DFT results

r2SCAN+rVV10 run on Ge2In2STe4 (space group P-3m1) finished: volume per atom = 27.7 A^3/atom